DD-PBE0 on HSE06 geometries gives In on Ga's site next to Mn on Ga's site in wurtzite GaN (P63mc) (charge 0, spin 2, about Cs symmetry, nucleus: Ga with 4 N at 1.92 to 1.96 Å, 3.22 Å from the atom with the most spin, mean of 2 alike) (remark: the isotropic part lacks core polarization) an A_iso(⁶⁹Ga) of 15.4 MHz and a ⁶⁹Ga anisotropic hyperfine parameter b (A∥ = a + 2b) of 1.04 MHz.